DFT results

## O interstitial defect in a low-density amorphous InGaZnO4 network (4.75 g cm⁻³), incorporated as peroxide when the defect charge is 0, one O forming bonds of 2.17 and 2.25 Å to In, the other of 2.09 Å to Zn and 2.16 Å to In
HISS results
remark: a learned potential made the glass; not checked against measurements, and a related check on crystals missed; a single hole may be bound too weakly; one site in one model; includes a lasting rearrangement of the glass
acceptor level (-/0) below Ec: 0.68 eV
double acceptor level (2-/-) below Ec: 1.96 eV
acceptor level (-/0) above Ev: 2.96 eV
double acceptor level (2-/-) above Ev: 1.69 eV